Calculations on oxygen-vacancy–hydrogen complex near the interface of an amorphous Al2O3 film on amorphous SiO2 (1.2 Å into the amorphous Al2O3 from interface 1) with HSE (remark: one site in one model; a nearby site is lower; a lower state of another sort isn't counted; includes a wider rearrangement of the stack; a lower structure may be missing; the passivant doesn't stay bonded at the defect; not checked against measurements) yield a dissociation energy for release of a free H atom, EF = E_VBM of a-Al2O3 of 4.47 eV.

Calculations on MoTe2 [P21/m] (r2SCAN structure, axes b < a < c) with r2SCAN + Boltzmann transport with a constant relaxation time (remark: this method missed its lab check on Hall coefficients for a constant mean free path; without dispersion, so weakly bound layers or chains may lie too far apart; so anisotropic that a polycrystal's value can lie far from the mean) yield an orientationally averaged weak-field ordinary Hall coefficient at 295 K of -95.6 ×10⁻¹⁰ m³/C.